Simulation summary

GGA-PBE run on Mo4 W3 (R-3m) finished: density of states N(E) averaged over approximately EF ± 0.2 eV = 0.778 states/eV per atom
r²SCAN run on CdZnSSe (P3m1), +1.5% biaxial strain in the (11-20) plane finished: a-axis length = 4.092 Å, unit cell dimension c = 13.68 Å, D_calc = 4.910 g/cm^3, mean NN distance = 2.455 Å, minimum first-shell coordination distance d_min of Cd = 2.536 Å, maximum distance from Cd to its first-shell neighbors = 2.661 Å
PET-OMat-S (machine-learned potential) run on Ti3VO8 (P-4m2), at 5 GPa finished: volume = 11.3 Å³/atom
GGA-PBE run on As7 Ni12 Tb2 (P-6) finished: volume = 13.8 Å³/atom
optB86b-vdW run on beta-Ti finished: density of states N(E) averaged over approximately EF ± 0.2 eV = 2.197 states/eV per atom, average vF = 3.044 10⁵ m/s, elastic tensor component C11 = 99.62 GPa, elastic tensor component C12 = 119.3 GPa, elastic tensor component C44 = 38.29 GPa
r²SCAN run on Ag2 Cu3 Ni1 Sn2 (R3m), at 3 GPa finished: volume = 15.1 Å³/atom
GGA-PBEsol run on ordered Mg0.875Zn0.125Se (Cmmm) finished: ΘD (elastic) = 376.3 K
LDA run on Bi1 Sb1 Tl2 (P4/mmm) finished: volume = 28.7 Å³/atom
LDA run on Sn2Si3 (Imm2), on the lattice of Ge2Si3 finished: density of states N(E) averaged over approximately EF ± 0.2 eV = 0.083 states/eV per atom
GGA-PBEsol run on Cs2PbSnCl6 (P4/m) finished: direction-averaged hole mass mh (harmonic mean) = 0.167 m_0
PET-OMat-S (machine-learned potential) run on Fe3 Ni2 Pd1 (C2/m) finished: polycrystalline shear modulus in the Voigt-Reuss-Hill approximation = 61.20 GPa, VRH Young's modulus = 162.5 GPa, Poisson's ratio (Hill) = 0.328, polycrystalline P-wave velocity = 5.177 km s⁻¹, isotropic aggregate VS = 2.620 km s⁻¹, ΘD (elastic) = 380.4 K
SevenNet-0 (machine-learned potential) run on Mg2SnSiP4 (I-4) finished: incompressibility = 64 GPa
r²SCAN run on Co6 In1 O8 Tl1 (I4/m) finished: maximum spin magnetic moment on a single atom = 2.510 Bohr magnetons
r²SCAN+D3(BJ) run on Hf1 Se3 Te1 Zr1 (P3m1), -1.5% biaxial strain in the (0001) plane, other dimensions held finished: mean NN distance = 2.698 Å, minimum first-shell coordination distance d_min of Se = 2.637 Å, maximum distance from Se to its first-shell neighbors = 2.685 Å
r²SCAN run on ordered Hf0.5Ti0.5O2 (P-4m2), at 12 GPa finished: (V − V0)/V0 = -5.391 %
GGA-PBE run on CoPd2Ni (Cm) finished: net spin moment = 0.80 μB/atom